At the transition-state theory on rev-vdW-DF2//r²SCAN+rVV10 level, tricarbonyl(trimethylenemethane)ruthenium adsorbed on a full inhibitor layer of butanethiol (bound by BuSH + F* → C4H9S* + HF; 4.2 per nm²) on amorphous HfO2 with 6.7 F per nm² (1.19 nm² cell, gas at 10 Pa) (remark: not checked against measurements; one patch of a glass that a learned potential made; the slab has a lower form; with estimated vibrations) shows a log10 θeq of the intact molecule at 250 °C, neglecting reactions of -8.7.